Calculated properties

## TaRuNiCu (Pmmm, orthorhombic)
MS0 results
near-Fermi-level density of states (DOS, window half-width ≈ 0.2 eV): 0.266 states/eV per atom
⟨vF⟩: 3.679 10⁵ m/s

## iron monosilicide (Pm-3m, cubic)
TM results
near-Fermi-level density of states (DOS, window half-width ≈ 0.2 eV): 0.312 states/eV per atom
⟨vF⟩: 1.758 10⁵ m/s

## YZn₃ (Pm-3m, cubic)
r2SCAN meta-GGA results
near-Fermi-level density of states (DOS, window half-width ≈ 0.2 eV): 0.739 states/eV per atom
⟨vF⟩: 5.376 10⁵ m/s
intraband plasma frequency ωp (isotropic average): 6.447 eV
ρ × λ (directional average): 8.052 10⁻¹⁶ Ω m²

## α-titanium (P6₃/mmc, hexagonal)
HSE12s+SOC results
near-Fermi-level density of states (DOS, window half-width ≈ 0.2 eV): 0.599 states/eV per atom
⟨vF⟩: 4.031 10⁵ m/s

## MgAg₂Sn (P4/mmm, tetragonal)
MS1 results
near-Fermi-level density of states (DOS, window half-width ≈ 0.2 eV): 0.287 states/eV per atom

## Ti₅Cu₃ (Im-3m, cubic)
HSE06 hybrid DFT results
near-Fermi-level density of states (DOS, window half-width ≈ 0.2 eV): 1.275 states/eV per atom

## Lu₂Ni₂Te (P-6m2, hexagonal)
WC results
near-Fermi-level density of states (DOS, window half-width ≈ 0.2 eV): 1.131 states/eV per atom

## NbMn₄Cd (F-43m, cubic)
MS-B86bl results
near-Fermi-level density of states (DOS, window half-width ≈ 0.2 eV): 0.840 states/eV per atom
spin polarisation of the electronic states near the Fermi level: 39.82 %
maximum local spin moment: 1.024 Bohr magnetons

## ordered SnSe₁.₅Te₀.₅ (P3m1, trigonal)
rVV10 results
near-Fermi-level density of states (DOS, window half-width ≈ 0.2 eV): 0.319 states/eV per atom
GH: 11.06 GPa
Young's modulus (Voigt–Reuss–Hill average): 29.69 GPa
elastic stiffness coefficient c11: 68.16 GPa
elastic stiffness coefficient c12: 29.07 GPa
elastic stiffness coefficient c13: 23.11 GPa

## Ti₂VSi₂ (P4/mbm, tetragonal)
MS-PBEl results
near-Fermi-level density of states (DOS, window half-width ≈ 0.2 eV): 0.509 states/eV per atom

## W (Pm-3n), -1.5% biaxial strain in the (001) plane
HSE06 hybrid DFT results
near-Fermi-level density of states (DOS, window half-width ≈ 0.2 eV): 0.260 states/eV per atom
energy relative to the unstrained structure: 17.05 meV/atom
average in-plane stress (tensile positive): -11.73 GPa

## Ca2AgSi (Fm-3m)
HSE06 hybrid DFT results
near-Fermi-level density of states (DOS, window half-width ≈ 0.2 eV): 0.347 states/eV per atom
⟨vF⟩: 6.303 10⁵ m/s
GH: 22.64 GPa
Young's modulus (Voigt–Reuss–Hill average): 58.43 GPa
elastic stiffness coefficient c11: 60.31 GPa
elastic stiffness coefficient c12: 39.57 GPa

## ordered Ti₁.₅Zr₁.₅Au (R32, rhombohedral), on the lattice of Ti3Nb3Au2
HSE06 hybrid DFT results
near-Fermi-level density of states (DOS, window half-width ≈ 0.2 eV): 0.537 states/eV per atom

## MnRu₂Bi (Fm-3m, cubic)
r2SCAN meta-GGA results
near-Fermi-level density of states (DOS, window half-width ≈ 0.2 eV): 0.667 states/eV per atom
⟨vF⟩: 3.302 10⁵ m/s
spin polarisation of the electronic states near the Fermi level: 80.94 %
maximum local spin moment: 3.936 Bohr magnetons

## black elemental phosphorus (Cmce, orthorhombic)
DFT-LDA results
near-Fermi-level density of states (DOS, window half-width ≈ 0.2 eV): 0.051 states/eV per atom

## Mn₂B₂Si (Cmmm, orthorhombic), -0.8% biaxial strain in the (001) plane
WC results
near-Fermi-level density of states (DOS, window half-width ≈ 0.2 eV): 0.482 states/eV per atom

## ordered In₀.₅Ga₀.₅ (P4/mmm, tetragonal)
HSE06 hybrid DFT results
near-Fermi-level density of states (DOS, window half-width ≈ 0.2 eV): 0.354 states/eV per atom

## WIr2Cu (I4/mmm)
r2SCAN meta-GGA results
near-Fermi-level density of states (DOS, window half-width ≈ 0.2 eV): 0.400 states/eV per atom
⟨vF⟩: 6.300 10⁵ m/s

## BaLaZn₂Sb₂ (P-3m1, trigonal)
WC results
near-Fermi-level density of states (DOS, window half-width ≈ 0.2 eV): 0.599 states/eV per atom

## Mg₂Pd₃Ga (P-3m1, trigonal), on the lattice of Mg2Pd3Sn
r2SCAN-L results
near-Fermi-level density of states (DOS, window half-width ≈ 0.2 eV): 0.415 states/eV per atom

## In₂TiH₆ (C2/m, monoclinic)
r2SCAN+rVV10 results
near-Fermi-level density of states (DOS, window half-width ≈ 0.2 eV): 0.273 states/eV per atom

## Mg₂InN (P6₃/mmc, hexagonal)
HSE12s results
near-Fermi-level density of states (DOS, window half-width ≈ 0.2 eV): 0.194 states/eV per atom

## BaSrPdAl (R3m)
r2SCAN+SOC results
near-Fermi-level density of states (DOS, window half-width ≈ 0.2 eV): 0.956 states/eV per atom
⟨vF⟩: 3.162 10⁵ m/s

## Na₂NiZnO₄ (P2/m, monoclinic)
AM05 results
near-Fermi-level density of states (DOS, window half-width ≈ 0.2 eV): 0.402 states/eV per atom